Calculated properties

amorphous 5:1:6 indium-gallium-zinc oxide, O atom (bonded to 1 In and 3 Zn; 3.26 Å from the defect) at interstitial H (charge -1; as H on metal; nearest metals Zn at 1.6 Å, In at 2.6 Å, Zn at 2.7 Å, Ga at 3.1 Å and Zn at 3.1 Å) by r²SCAN (remark: such values missed their lab check; a learned potential made the glass; usually not the lowest form at this charge; includes a lasting rearrangement of the glass) → ¹⁷O C_Q 2.84 MHz, asymmetry η_Q of the quadrupole coupling tensor 0.63
hydroxylated bixbyite In2O3(111), OH_br density = 3.4 nm⁻² (br = bridging), reaction O-H* + O-InCl2* → (O)2InCl* + HCl (later ligand exchange; following O-H* + InCl3 → O-InCl2* + HCl; the grafted In is bonded to one O and one OH of the surface), 1.78 nm² supercell by r²SCAN+rVV10 (remark: not checked against measurements) → overall reaction energy, products separated 2.66 eV, reaction energy including product desorption, at the best site found 2.27 eV, ΔE_rxn (adsorbed products, before desorption) 2.17 eV, product desorption energy 0.49 eV
H-covered Ge(110), reaction Si2H6(g) + H* → Si2H5* + H2(g) (exchange with a surface group; the molecule's Si atom gives one of its own H atoms to the leaving group, and takes the surface's) at a surface Ge atom, 1.36 nm² cell by transition-state theory on ωB97M-V//r²SCAN+rVV10 with a CCSD(T) cluster correction (remark: not checked against measurements) → decadic logarithm of the rate per available site in 1/s, from the gas phase over the barrier, at 1 Torr and 300 °C -13.9, decadic logarithm of the rate per available site in 1/s, from the gas phase over the barrier, at 1 Torr and 400 °C -11.2, decadic logarithm of the rate per available site in 1/s, from the gas phase over the barrier, at 1 Torr and 500 °C -9.2, log₁₀ of the first-order rate constant for reaction from the adsorbed state, in s⁻¹, at 300 °C -6.1, log₁₀ of the first-order rate constant for reaction from the adsorbed state, in s⁻¹, at 400 °C -3.2, log₁₀ of the first-order rate constant for reaction from the adsorbed state, in s⁻¹, at 500 °C -1.1
SiH2Cl2 on bare tetragonal rutile GeO2(110), associative (non-dissociative) adsorption at 0.93 nm⁻² by r²SCAN+rVV10 (remark: at best metastable, as a reacted form is lower in r2SCAN+rVV10) → total Bader charge summed over the adsorbate atoms, net of nuclear charge 0.10 e, vacuum-level change caused by the adsorbate -0.93 eV